Formula, Space group, System, Method, Remark, Result, experiment
(100)-oriented Fe2Co5Si surface, No. 55, film 12.0 angstroms in thickness, r²SCAN, -, mean nearest-neighbour (NN) spacing 2.353 Å; distance between the top and bottom atomic planes of the slab 11.35 Å; shortest interatomic contact 2.281 Å, -
MoRu6Al5, Immm, "(001) surface, 12.7 Å film", HISS, doubtful: it includes the strain energy of another functional's geometry, specific surface energy 2.6 J/m2, -
Ba6S5Te, C2/m, "neutral Ba vacancy (site 2 of 2), 36-atom cell, from the pure elements", r²SCAN, -, defect formation enthalpy ΔHf 7.3 eV, -
(100)-oriented Mn4RhCo3 surface, No. 139, film 4.0 angstroms in thickness, HSE, -, work function 3.8 eV, -
HgTl2SnI4, No. 12, "neutral antisite Sn on the I sublattice (SnI) (4-fold site), 24-atom cell, chemical potentials of the pure elements", HSE, doubtful: it includes the strain energy of another functional's geometry, defect formation enthalpy ΔHf 3.3 eV, -
Cu6Zn5Ge, P2/m, "Co substituting for Cu (next to 4 Cu, 2 Ge and 6 Zn), 1 in 12", GGA-PBEsol, doubtful: it relaxed to a cell whose proportions differ from the given one's by over 8%, density of electronic states g(E) within roughly 0.4 eV on either side of the Fermi level 0.299 states/eV per atom, -
(110)-oriented Ni4Si surface, No. 87, film 15.3 angstroms in thickness, DFT-LDA, -, work function 4.8 eV, -
VZnPt7, No. 44, -, r²SCAN+rVV10, -, E_form -0.4 eV per atom, -
(11-20)-oriented Mo2CSi surface, No. 187, film 5.9 angstroms in thickness, MS-B86bl, -, work function 3.8 eV, -
(001)-oriented NiFe2Se4 surface, No. 12, film 10.4 angstroms in thickness, GGA-PBEsol, -, work function 4.9 eV, -
PbSnS2, No. 156, -, HSE12s, -, density of electronic states g(E) within roughly 0.4 eV on either side of the Fermi level 0.015 states/eV per atom, -
HfIrGe, P63mc, "neutral Hf vacancy, 36-atom cell", r²SCAN+SOC, -, density of electronic states g(E) within roughly 0.4 eV on either side of the Fermi level 0.545 states/eV per atom, -
Cr3Si4, No. 139, -, r²SCAN, -, lattice constant a 3.024 Å; unit-cell edge length c 17.74 Å, -
Pt5Se3S, No. 1, -, GGA-PBEsol, -, theoretical energy gap 0.0 eV, -
TaMoS3Se, P3m1, -, r²SCAN+SOC, -, density of electronic states g(E) within roughly 0.4 eV on either side of the Fermi level 0.330 states/eV per atom, -
(001)-oriented Zr3Zn2O surface, No. 213, film 5.4 angstroms in thickness, GGA-PBEsol, -, specific surface energy 1.9 J/m2, -
silica, No. 72, -, TASK, -, theoretical energy gap 8.7 eV, "SiO2 (amorphous, fused silica): band gap = 9.0 eV (298 K)"
BaYPt2, P4/mmm, -, HSE, -, density of electronic states g(E) within roughly 0.2 eV on either side of the Fermi level 0.371 states/eV per atom; average Fermi velocity 7.558 10⁵ m/s, -
YScAgIn, No. 216, "neutral Sc-site vacancy (VSc), 32-atom supercell", HSEsol, -, density of electronic states g(E) within roughly 0.4 eV on either side of the Fermi level 0.492 states/eV per atom, -
Zr3Au3Cu2, No. 189, "Hf replacing Zr (HfZr), sublattice concentration 1/9", r²SCAN, -, lattice constant a 6.894 Å; unit-cell edge length c 3.487 Å; average of the 10 shortest interatomic distances from the doping site 2.858 Å; volume change per atom -0.314 %, -
Mg3Cd2HgTe6, No. 8, "neutral Te-site vacancy (VTe) (site 5 of 6), 36-atom supercell", GW (G₀W₀@r²SCAN), -, theoretical max. energy gap near EF 2.306 eV; theoretical occupied-unoccupied gap 2.306 eV, -
(010)-oriented Ru3Pt2Ag surface, No. 8, film 6.8 angstroms in thickness, mBEEF, -, theoretical energy gap 0.0 eV, -
(11-20)-oriented RbLiSnCl6 surface, No. 149, film 9.7 angstroms in thickness, GGA-PBEsol, -, specific surface energy 0.2 J/m2, -
Al5N2PSb2, No. 44, -, OFR2, doubtful: it includes the strain energy of another functional's geometry, E_form -0.5 eV per atom, -
(110)-oriented ordered YTe0.5Se0.5 surface, No. 99, film 14.5 angstroms in thickness, vdW-DF3-opt1, -, density of electronic states g(E) within roughly 0.2 eV on either side of the Fermi level 0.533 states/eV per atom, -
CaZnO2, No. 62, "neutral O-site vacancy (VO) (5-fold site), 32-atom cell, chemical potentials of the pure elements", r²SCAN+D3(BJ)-ATM, doubtful: it includes the strain energy of another functional's geometry, defect formation enthalpy ΔHf 4.6 eV, -
Ca3Pt6PdB2, No. 12, "neutral Ca-site vacancy (VCa) (20-fold site), 36-atom supercell", HSE, -, density of electronic states g(E) within roughly 0.4 eV on either side of the Fermi level 0.250 states/eV per atom, -
(110)-oriented LiCu2Si surface, No. 225, film 8.0 angstroms in thickness, r²SCAN, -, density of electronic states g(E) within roughly 0.2 eV on either side of the Fermi level 0.305 states/eV per atom, -
(100)-oriented Sc5Sb4S surface, No. 139, film 6.0 angstroms in thickness, r²SCAN, -, work function 4.0 eV, -
TiMo3S2Se6, Cm, -, GFN1-xTB (tight binding), doubtful: it relaxed to a cell whose proportions differ from the given one's by over 8%, density of electronic states g(E) within roughly 0.4 eV on either side of the Fermi level 0.436 states/eV per atom, -
ScRhNiZn, No. 216, "neutral antisite Sc on the Zn sublattice (ScZn), 32-atom cell, chemical potentials of the pure elements", PET-MAD-S 1.6 (machine-learned potential), -, defect formation enthalpy ΔHf -0.4 eV, -
Ni4ZnAl, No. 12, -, PET-OMat-S (machine-learned potential), -, lowest optical phonon frequency at Γ (imaginary shown as negative) 105.7 cm-1, -